Within DFT (PBEsol), TiV<sub>2</sub>MoSe<sub>6</sub> (titanium vanadium molybdenum selenide) [R3, rhombohedral] (remark: doubtful) is found to have a lowest zone-center optical phonon frequency (negative if imaginary) of 51.95 cm^-1.